First-principles data

Crystal; Symmetry; Case; Functional; Remark; Result; measured
Sc2InAlN4; P2/m; -; PW91; -; electron effective mass m* 0.52 m_e; -
GaAlO3; R32, No. 155; with the lattice vectors of InAlO3; MACE-MPA-0 (machine-learned potential); -; "Hill shear modulus 57.20 GPa; polycrystalline Young's modulus (Hill) 145.4 GPa; elastic modulus C11 212.7 GPa; elastic modulus C12 93.63 GPa; elastic modulus C13 26.55 GPa; elastic modulus C33 236.7 GPa"; -
YSc4N5; Immm, No. 71; -; r2SCAN; -; maximum first-shell bond length around scandium 2.333 Å; -
MgCd2ZnS4; P3m1, No. 156; -; PET-OMAD-S (machine-learned potential); -; "Hill shear modulus 19.43 GPa; polycrystalline Young's modulus (Hill) 52.72 GPa; elastic modulus C11 86.65 GPa; elastic modulus C12 49.29 GPa; elastic modulus C13 43.30 GPa; elastic modulus C33 107.9 GPa"; -
CsRbBr2; P-3m1; -; MACE-MPA-0 (machine-learned potential); -; formation enthalpy -1.88 eV atom⁻¹; -
Pb2TiSnO6; P4/mmm, No. 123; with the lattice vectors of Ba2TiSnO6; optB88-vdW; doubtful; electron effective mass m* 0.44 m_e; -
W4MoN5; P-6m2, No. 187; -0.8% (0001) biaxial strain; PET-MAD-S 1.6 (machine-learned potential); -; mean atomic volume 10.0 Å3/atom; -
β-Si3N4; P63/m; -0.8% biaxial strain in the (10-10) plane; PBEsol; -; static dielectric constant 8.2; unstrained Si3N4 (β, P63/m): static permittivity 7.9 (ceramic, 298 K)